| formula | symmetry | case | theory | remark | result |
|---|---|---|---|---|---|
| tetragonal AlTh2H4 | I4/mcm, no. 140 | neutral vacancy on the H sublattice (V_{H}), supercell size: 42 atoms, reference: pure elements | optB88-vdW | doubtful: it includes the strain energy of another functional's geometry | formation energy 0.70 eV |
| SnSi2Ge3 | Cmc21 | - | GFN1-xTB (tight binding) | - | bulk modulus 76 GPa |